DFT results

baddeleyite-type HfO2, Pb_Hf center, total spin moment of 0 μB in the 0 charge state and 1 μB in the -1 charge state
functional: DFT-r2SCAN
remark: one charge is never the lowest (negative U)
configuration coordinate displacement ΔQ for the 0/-1 transition: 1.71 amu^½ Å
ΔR_max between charge states 0 and -1: 0.14 Å